Computed values

Calculations on rhombohedral LuBiO<sub>2</sub> (#166) (+1.5% [0001] uniaxial strain, lateral dimensions fixed) with PBEsol yield a density of states within about 0.2 eV of the Fermi level of 0.133 states/eV per atom, an energy relative to the unstrained cell of 2.924 meV/atom and a uniaxial stress, positive in tension of 3.911 GPa.

With r2SCAN, we obtain for orthorhombic ordered W<sub>0.6</sub>Mo<sub>0.4</sub> (#69) (+0.75% strain applied along the [001] axis) (remark: doubtful) an energy relative to the unstrained cell of 1.013 meV/atom.

Calculations on orthorhombic Ti<sub>3</sub>CoPd<sub>2</sub>Ge<sub>3</sub> (#38) ((001)-plane biaxial strain: +0.5%) with r2SCAN yield a lattice constant a of 3.748 Å, a lattice constant b of 11.42 Å, a lattice constant c of 6.290 Å, a density of 7.814 g/cm³, a mean distance to the nearest neighbour of 2.479 Å and a shortest distance from Ti to its first shell of neighbours of 2.642 Å.

With PET-OMat-S+D3(BJ) (machine-learned potential), we obtain for α-As ((0001)-plane biaxial strain: +2.4%, cell clamped out of plane) a lowest optical phonon at the zone centre (negative if imaginary) of 164.5 cm⁻¹.

Calculations on orthorhombic IrGe (#62) with LDA yield a density of states within about 0.2 eV of the Fermi level of 0.542 states/eV per atom.

With HSE06, we obtain for triclinic MgCd<sub>3</sub>ZnS<sub>3</sub>Se<sub>2</sub> (#1) (ordered P1 structure with 47% unlike-atom pairs) a volume of 25.0 Å³/atom.

With PBEsol, we obtain for tetragonal CaCoSb<sub>2</sub> (#129) (external pressure of 6 GPa) a density of states within about 0.2 eV of the Fermi level of 0.542 states/eV per atom, a spin polarisation near the Fermi level of 11.38 %, a largest spin moment on one atom of 0.530 μB and an orbital moment of the most magnetic element of 0.037 μB.

With rev-vdW-DF2, we obtain for monoclinic Te<sub>3</sub>Se<sub>4</sub> (#12) (external pressure of 1.5 GPa) a density of states within about 0.2 eV of the Fermi level of 0.194 states/eV per atom.

With PET-OMat-S+D3(BJ) (machine-learned potential), we obtain for tetragonal MgIn<sub>2</sub>Se<sub>4</sub> (#82) a shear modulus (Hill average) of 15.20 GPa, a Young's modulus (Hill average) of 39.15 GPa, an elastic constant C11 of 40.33 GPa, an elastic constant C12 of 24.37 GPa, an elastic constant C13 of 25.86 GPa and an elastic constant C33 of 44.71 GPa.

With PBEsol, we obtain for monoclinic Au<sub>4</sub>Ni<sub>3</sub> (#8) a formation energy of 0.10 eV/atom.

With HSE06, we obtain for tetragonal LaAu<sub>2</sub>GeSb (#129) (at the lattice parameters of LaPd<sub>2</sub>GeSb) a calculated band gap of 0.00 eV.

Calculations on monoclinic PbSn<sub>2</sub>HgS<sub>4</sub> (#10) with r2SCAN yield a volume of 24.1 Å³/atom.

Calculations on LaCeMn2Al6 (Fm-3m) with MACE-MPA-0 (machine-learned potential) yield a formation energy of -0.33 eV/atom.

With LDA, we obtain for AgCdSbS4 (I-4) (remark: doubtful: it relaxed to a cell whose proportions differ from the given one's by over 8%) a formation energy of -0.32 eV/atom.

With MEAM (force field), we obtain for cubic Ni<sub>7</sub>Al (#225) a longitudinal speed of sound in a polycrystal of 5.766 km/s, a transverse speed of sound in a polycrystal of 2.838 km/s and an elastic Debye temperature of 423.3 K.

With r2SCAN, we obtain for tetragonal WO3 (P4/ncc) (-1.5% uniaxial strain along [001]) (remark: doubtful: the cell's symmetry or starting geometry may have kept it from a lower structure) an onset of strong absorption (10 per μm) of 2.271 eV, a reflectance at 589 nm of 26.24 %, a refractive index at 589 nm of 3.090, an extinction coefficient at 589 nm of 0.169, a refractive index at 193 nm of 0.831 and an extinction coefficient at 193 nm of 1.164. In experiments on unstrained WO3 (P21/c), the refractive index is 2.3.